Computed values

formula  space group  case  functional  remark  result
γ-InSe  R3m, no. 160  +1.2% (0001) biaxial strain  rev-vdW-DF2  -  wavenumber of the lowest-lying optical phonon at the Brillouin zone centre (negative if imaginary) 37.99 1/cm
MgLaRhSi2  I-4m2  -  DFT (LDA)  -  volume per atom 18.0 Å³ per atom
Sr₂HgMoO₆  I4/m, no. 87  -  r2SCAN+D3(BJ)  without LO-TO splitting  top zone-centre optical mode 794 1/cm
MgMnTeO6  P312  -  PBEsol+SOC  not the ground state  net spin moment 0.33 μ_B/atom